{"formula": "scission of surface-bound CH₂CC into surface-bound CH₂C and a carbon adatom on Ru(0001)", "xc": "optB88-vdW//rev-vdW-DF2", "remark": "the same calculation in rev-vdW-DF2 missed its lab check", "activation energy from the adsorbed reactant [eV]": 1.03}